{"formula": "Ru4Ir4Co", "sg": "I4/mmm", "case": "(100) surface, 8.0 Å film", "xc": "vdW-DF-cx", "work function φ [eV]": 4.24}
{"formula": "PtPd2Cu", "sg": "Cmcm", "case": "(001) surface plane, 9.6 Å film", "xc": "r²SCAN-L", "work function φ [eV]": 5.17}
{"formula": "TiVRuSn", "sg": "F-43m", "case": "(110) surface plane, 4.4 Å film", "xc": "PBEsol", "work function φ [eV]": 4.24}
{"formula": "SnSi3CGe3", "sg": "Amm2", "case": "(010) surface plane, 16.5 Å film", "xc": "HSE06", "work function φ [eV]": 4.67}
{"formula": "Ca2Pd2In3", "case": "(110) thin film, about 8 Å thick (on the ordered crystal's own axes), with Ba for the outermost Ca", "xc": "HSE06", "work function φ [eV]": 2.25}
{"formula": "CrIr", "sg": "Cmmm", "case": "(100) surface, 11.4 Å film", "xc": "r2SCAN", "remark": "doubtful", "work function φ [eV]": 4.29}
{"formula": "TiNbMo", "sg": "P3m1", "case": "(11-20) surface, 11.2 Å film", "xc": "r²SCAN+D3(BJ)-ATM+SOC", "work function φ [eV]": 4.51}
{"formula": "RhPt2Zn", "case": "(100) film, about 8 Å thick ({110} on the underlying tetragonal axes), with Ir for the outermost Pt", "xc": "r2SCAN", "work function φ [eV]": 5.23}
{"formula": "LaZnAl", "sg": "Pnma", "case": "(010) surface plane, 9.3 Å film", "xc": "r2SCAN", "work function φ [eV]": 3.38}
{"formula": "MgPd2Cu", "sg": "Fm-3m", "case": "(110) surface, 6.4 Å film", "xc": "r2SCAN", "work function φ [eV]": 4.40}
{"formula": "TiNb2Mo", "sg": "Fm-3m", "case": "(110) surface plane, 6.8 Å film", "xc": "r²SCAN+SOC", "work function φ [eV]": 4.57}
{"formula": "AgAl", "sg": "P21/m", "case": "(001) surface, 6.6 Å film", "xc": "HSE06", "remark": "doubtful", "work function φ [eV]": 4.21}